| compound | symmetry | system | method | remark | result |
|---|---|---|---|---|---|
| W3Al | Pm-3n, cubic | Zn_Al center, 1-in-8 replacement | r²SCAN | - | average DOS within approximately ±0.4 eV of the Fermi level 0.353 states/eV per atom |
| CaNi2SiAs | I4mm, tetragonal | V_Ni× center, 25 atoms per supercell | HSE06 | - | average DOS within approximately ±0.4 eV of the Fermi level 0.412 states/eV per atom |
| ZrTiCo2Ni2Zn2 | P-4m2, tetragonal | - | BEEF-vdW | - | average DOS within approximately ±0.4 eV of the Fermi level 0.666 states/eV per atom |
| Ni2Pd2Au3In2 | Cm, monoclinic | - | PBEsol | - | average DOS within approximately ±0.4 eV of the Fermi level 0.569 states/eV per atom; Hill shear modulus 36.41 GPa; VRH-averaged elastic modulus E 101.8 GPa; largest normal-mode wavenumber at the simulation cell's Brillouin-zone center 195.8 cm⁻¹; alloy formation enthalpy from the C2/m parent compounds Pd4Au3In2 and Ni4Au3In2 22.21 meV/atom; polycrystalline Poisson's ratio ν (Hill average) 0.398 |
| TiWCo4 | P-6m2, hexagonal | Sc_Ti center, 1-in-6 replacement | r²SCAN | - | average DOS within approximately ±0.4 eV of the Fermi level 1.113 states/eV per atom; degree of spin polarisation around EF -28.91 %; total magnetization of the cell 40.38 Bohr magnetons; largest local spin magnetic moment μ_spin 1.779 Bohr magnetons |
| Mn3Ga2Al | Cmmm, orthorhombic | V_Mn× center (next to 2 Al, 6 Ga and 4 Mn), 36 atoms per supercell | PBEsol | - | average DOS within approximately ±0.4 eV of the Fermi level 0.569 states/eV per atom; degree of spin polarisation around EF -31.58 %; total magnetization of the cell 40.02 Bohr magnetons; largest local spin magnetic moment μ_spin 2.546 Bohr magnetons |
| CaYSn2 | P4/mmm, tetragonal | La_Y center, dopant: La, 25% | HSE06 | - | average DOS within approximately ±0.4 eV of the Fermi level 0.471 states/eV per atom |
| La2Pt3Sn | P63/mmc | Al substituting for Sn, 1 in 6 | r²SCAN | - | average DOS within approximately ±0.4 eV of the Fermi level 0.652 states/eV per atom |
| ZrInSeS | R3m, rhombohedral | Hf_Zr center, 1-in-7 replacement | r²SCAN | doubtful: the cells may differ in a second way, such as a distortion that only some of them made, so their differences needn't come from the stated change | average DOS within approximately ±0.4 eV of the Fermi level 0.381 states/eV per atom |
| V5Pd7 | C2/m, monoclinic | - | PBEsol | - | average DOS within approximately ±0.4 eV of the Fermi level 0.989 states/eV per atom |
| tetragonal iron disilicide | - | - | AM05 | - | average DOS within approximately ±0.4 eV of the Fermi level 0.419 states/eV per atom |
| Fe2Pd5 | P-1, triclinic | Al_Fe center, 1-in-8 replacement | HISS | - | average DOS within approximately ±0.4 eV of the Fermi level 0.230 states/eV per atom; degree of spin polarisation around EF -18.59 %; total magnetization of the cell 27.86 Bohr magnetons; largest local spin magnetic moment μ_spin 3.646 Bohr magnetons |
| Sc6As5Se | C2/m, monoclinic | - | r2SCAN+rVV10 | - | average DOS within approximately ±0.4 eV of the Fermi level 0.206 states/eV per atom |
| Ba3Mg2In7 | C2/m, monoclinic | V_Mg× center, 36 atoms per supercell | vdW-DF2 | - | average DOS within approximately ±0.4 eV of the Fermi level 0.507 states/eV per atom |
| Rh4NiSi2 | R-3m, rhombohedral | Si_Ni× center, 28 atoms per supercell | r2SCAN+rVV10 | - | average DOS within approximately ±0.4 eV of the Fermi level 0.568 states/eV per atom |
| MgMn2Zn3Se6 | P-62m, hexagonal | - | v2-sregTM | - | average DOS within approximately ±0.4 eV of the Fermi level 0.055 states/eV per atom; degree of spin polarisation around EF 82.00 %; largest local spin magnetic moment μ_spin 4.342 Bohr magnetons |
| NbPdSi | Pnma, orthorhombic | Pb_Nb center, dopant: Pb, 25% | PBEsol | - | average DOS within approximately ±0.4 eV of the Fermi level 0.551 states/eV per atom |
| Pt5SnP | P4/mmm, tetragonal | - | PBEsol | - | average DOS within approximately ±0.4 eV of the Fermi level 0.369 states/eV per atom |
| Ta4AlS8 | F-43m, cubic | - | PBEsol | - | average DOS within approximately ±0.4 eV of the Fermi level 0.428 states/eV per atom |
| YRh3Sn2 | P6mm, hexagonal | Bi_Sn center, 1-in-12 replacement | SCAN+rVV10 | - | average DOS within approximately ±0.4 eV of the Fermi level 0.305 states/eV per atom |
| Hf2Ti2S5Se3 | P3m1, trigonal | Lu_Hf center (site 1 of 2), 1-in-8 replacement | rVV10 | - | average DOS within approximately ±0.4 eV of the Fermi level 0.267 states/eV per atom |
| Ni7Sn | Fm-3m, cubic | V_Ni× center (next to 12 Ni), 32 atoms per supercell | OFR2 | - | average DOS within approximately ±0.4 eV of the Fermi level 1.192 states/eV per atom; degree of spin polarisation around EF -49.79 %; total magnetization of the cell 11.97 Bohr magnetons; largest local spin magnetic moment μ_spin 0.758 Bohr magnetons |
| La2Cu4AlSn3 | C222 | In substituting for Sn (4-fold site), 1 in 9 | optB88-vdW | - | average DOS within approximately ±0.4 eV of the Fermi level 0.416 states/eV per atom |
| ZrTi3Zn8 | P3m1, trigonal | V_Ti× center (next to 1 Ti, 12 Zn and 3 Zr), 36 atoms per supercell | r2SCAN+D3(BJ)-ATM | - | average DOS within approximately ±0.4 eV of the Fermi level 0.469 states/eV per atom; degree of spin polarisation around EF -4.39 %; total magnetization of the cell 13.66 Bohr magnetons; largest local spin magnetic moment μ_spin 1.354 Bohr magnetons |